DFT-r2SCAN run on Hg2Cd5Zn2Te3Se6 (No. 1), temperature: 300, carriers: electrons, doping: 19 finished: electron mobility μe at 300 K along the second-highest-mobility axis (AMSET) = 670 cm²/Vs, relative contribution of polar optical phonons to electron scattering in the pure crystal at 300 K = 98 %, electron POP scattering rate at 300 K (undoped crystal) = 31.3 per ps, AMSET carrier mobility at an n-type doping level of 10¹⁹ cm⁻³ and T = 300 K = 702 cm²/Vs, n-type electrical conductivity from AMSET at a carrier density of 10¹⁹ cm⁻³ and T = 300 K = 1125 S/cm, peak n-type thermoelectric power factor S²σ at 300 K along the most favorable axis, from AMSET = 5.3 μW/(cm K²)
DFT-r2SCAN run on Lu6Y4Te15 (No. 12), temperature: 300, carriers: electrons, doping: 19 finished: electron mobility μe at 300 K along the second-highest-mobility axis (AMSET) = 35 cm²/Vs, relative contribution of polar optical phonons to electron scattering in the pure crystal at 300 K = 96 %, electron POP scattering rate at 300 K (undoped crystal) = 90.8 per ps, AMSET carrier mobility at an n-type doping level of 10¹⁹ cm⁻³ and T = 300 K = 53 cm²/Vs, n-type electrical conductivity from AMSET at a carrier density of 10¹⁹ cm⁻³ and T = 300 K = 85 S/cm, peak n-type thermoelectric power factor S²σ at 300 K along the most favorable axis, from AMSET = 26.8 μW/(cm K²)